Calculated properties

| compound | case | functional | remark | energy of the segregated solute minus that at its most stable site in bulk Mo [eV] |
|---|---|---|---|---|
| Zr diffusion along the coincidence interface of Mo(110) with Ti-terminated TiN(111) | matched at 14:13 surface cells, rotated by 0.8°, TiN strained by 0.2% and -2.7% | RPBE | the same calculation in r2SCAN missed its lab check; an idealized interface | 0.13 |
| N diffusion along the Σ9 (114)[1-10] STGB in bcc Mo | - | RPBE | the same calculation in r2SCAN missed its lab check | -2.03 |